{"compound": "substitutional Cu on Al sites at the RuAl(110)/O-terminated α-quartz SiO2(0001) coincidence interface", "system": "Γ = 1/1.26 atoms/nm², 10:6 interface supercell, twisted by 0°, SiO2 lattice strained 1.1% and -1%", "method": "DFT-r2SCAN", "remark": "not checked against measurements; an idealized interface, with no sites tried inside the SiO2; the partner has distorted; may not be fully relaxed; the host has moments that may be an artifact; the interface was relaxed in a higher electronic state; the conductor would break within itself first; the fracture surfaces are metastable; the bare oxygen-rich face may have a lower form", "free-surface segregation energy from a substitutional site in bulk RuAl (negative if bound) (solute on the RuAl fracture surface) [eV]": -1.37}